r²SCAN predicts that O on N's site in wurtzite InN (P63mc) (charge +1) has an on-site spring constant k_min of oxygen in the most compliant direction of 8.2 eV/Å², an on-site IFC of O (intermediate axis) of 8.4 eV/Å² and a maximum principal value of the onsite force-constant tensor Φ_ii of the oxygen atom of 8.4 eV/Å².
r²SCAN predicts that O on N's site in wurtzite GaN (P63mc) (charge +1) has an on-site spring constant k_min of oxygen in the most compliant direction of 11.1 eV/Å², an on-site IFC of O (intermediate axis) of 11.1 eV/Å² and a maximum principal value of the onsite force-constant tensor Φ_ii of the oxygen atom of 11.2 eV/Å².
HSE gives alpha-Al2O3 (R-3c) an on-site spring constant k_min of oxygen in the most compliant direction of 12.7 eV/Å², an on-site IFC of O (intermediate axis) of 19.8 eV/Å² and a maximum principal value of the onsite force-constant tensor Φ_ii of the oxygen atom of 25.4 eV/Å².
HSE predicts that oxygen at the carbon position in 3C-carborundum (F-43m) (q = +1, spin S = 1/2) has an isotropic on-site force constant of O of 7.0 eV/Å².
r²SCAN gives oxygen in an interstitial position in beta-trisilicon tetranitride (P6_3/m) (defect charge of -2) an on-site spring constant k_min of oxygen in the most compliant direction of 9.4 eV/Å², an on-site IFC of O (intermediate axis) of 19.5 eV/Å² and a maximum principal value of the onsite force-constant tensor Φ_ii of the oxygen atom of 23.8 eV/Å².
GGA-PBEsol gives beta-gallium sesquioxide (threefold-coordinated O site with two tetrahedral Ga neighbors) an on-site spring constant k_min of oxygen in the most compliant direction of 4.6 eV/Å², an on-site IFC of O (intermediate axis) of 20.7 eV/Å² and a maximum principal value of the onsite force-constant tensor Φ_ii of the oxygen atom of 24.1 eV/Å².
GGA-PBEsol gives oxygen at a substitutional site in carbon (Fd-3m) (q = -1, spin S = 1/2) (remark: rough, as its spin state depends on the k-points) an on-site spring constant k_min of oxygen in the most compliant direction of 8.9 eV/Å², an on-site IFC of O (intermediate axis) of 22.6 eV/Å² and a maximum principal value of the onsite force-constant tensor Φ_ii of the oxygen atom of 40.6 eV/Å².
HSE predicts that monoclinic HfO2 (P21/c) (threefold O site) has an on-site spring constant k_min of oxygen in the most compliant direction of 5.2 eV/Å², an on-site IFC of O (intermediate axis) of 15.7 eV/Å² and a maximum principal value of the onsite force-constant tensor Φ_ii of the oxygen atom of 27.0 eV/Å².
r²SCAN gives oxygen at the phosphorus position in c-boron monophosphide (zero net charge, N↑ − N↓ = 1) an on-site spring constant k_min of oxygen in the most compliant direction of 8.9 eV/Å², an on-site IFC of O (intermediate axis) of 14.2 eV/Å² and a maximum principal value of the onsite force-constant tensor Φ_ii of the oxygen atom of 14.2 eV/Å².
r²SCAN predicts that oxygen at a substitutional site in diamond-cubic germanium (charge state 0, optimized geometry with off-center O) (remark: rough, as an atom is too loosely held to be harmonic; sensitive to a small gap between the defect's levels) has an on-site spring constant k_min of oxygen in the most compliant direction of 0.8 eV/Å², an on-site IFC of O (intermediate axis) of 3.6 eV/Å² and a maximum principal value of the onsite force-constant tensor Φ_ii of the oxygen atom of 23.0 eV/Å².
HSE predicts that monoclinic zirconium(IV) oxide (P2_1/c) (three-coordinate oxygen site) has an on-site spring constant k_min of oxygen in the most compliant direction of 5.0 eV/Å², an on-site IFC of O (intermediate axis) of 13.0 eV/Å² and a maximum principal value of the onsite force-constant tensor Φ_ii of the oxygen atom of 23.8 eV/Å².